DFT results

At the the study of a defect in HSE06 (on r2SCAN+rVV10's structures) level, a hydrogen interstitial defect in Li3CdTaO5 in #2 shows an interstitial H donor level below the CBM (HSE06) of 0.83 eV, an E_A − E_VBM of the defect (HSE06) of 4.10 eV and a deepest defect transition level measured from the nearer of the VBM and CBM (HSE06) of 0.83 eV.